Task: estimate the SCAN+rVV10 result for Be$_{2}$TeO (space group P$\bar{4}$m2) (remark: doubtful: the cell and its end members may not have kept one structure).
Answer: formation energy referenced to the F$\bar{4}$3m phases of BeTe and BeO 755.6 meV atom⁻¹